DFT results

At the B1WC level, Hg2Zn2SSe2Te (Amm2) (in the Zn2Cd2SSe2Te lattice) (remark: doubtful: the gap is so narrow that the bands may be crossed or inverted) shows a theoretical Eg^dir of 0.050 eV.
According to r2SCAN+D3(BJ), Si2C3 (Imma) (+1.6% biaxial strain in the (010) plane) has a volume of 11 Å^3/atom.